DFT results

Cd2HgSeTe2 (space group P3m1, no. 156), neutral mercury antisite on the selenium site (Hg_Se), 24-atom cell, from the pure elements by DFT (r2SCAN) => ΔE_f 2.95 eV
HfSSe, neutral sulfur antisite on the selenium site (S_Se) in a sheet, 36-atom cell, from the pure elements by DFT (LDA) (remark: doubtful: it includes the strain energy of another functional's geometry) => ΔE_f -0.54 eV
Ga2AlAs3 (gallium aluminum arsenide) (space group P1, no. 1), neutral arsenic antisite on the aluminum site (As_Al) (site 2 of 2), 24-atom cell, from the pure elements by DFT (LDA) (remark: doubtful) => ΔE_f 2.36 eV
BiSb3Te6 (space group P1, no. 1), neutral tellurium vacancy (V_Te) (site 4 of 6), 30-atom cell, from the pure elements by PBE+D3(BJ) (remark: doubtful) => ΔE_f 1.49 eV
Ag3In (space group Cmmm), neutral Ag interstitial, under +0.5% of biaxial strain in the (110) plane, 32-atom cell, In-rich by DFT (PBEsol) => ΔE_f 2.24 eV
FeCoNi2B4 (iron cobalt nickel boride) (space group Pm, no. 6), neutral iron antisite on the nickel site (Fe_Ni) (site 2 of 2), 32-atom cell, from the pure elements by DFT (LDA) => ΔE_f -0.53 eV
Mg2ZnS3 (magnesium zinc sulfide) (space group Immm, no. 71), neutral magnesium vacancy (V_Mg), 30-atom cell, from the pure elements by DFT (PBE) => ΔE_f 4.75 eV
ordered Mg0.5Hg0.5Se (space group P3m1, no. 156), neutral magnesium self-interstitial (Mg_i), 36-atom cell, from the pure elements by SevenNet-0+D3(BJ) (machine-learned potential) => ΔE_f -0.81 eV